Calculated properties

At the r2SCAN level, aluminum nitride (F-43m) ((111)[1-10] shear loading, all other σij = 0) shows an initial shear modulus of 93 GPa.

At the r2SCAN level, AlSb (F-43m) (in shear on (111) along [11-2], other stresses relaxed) shows an initial shear modulus of 26.9 GPa.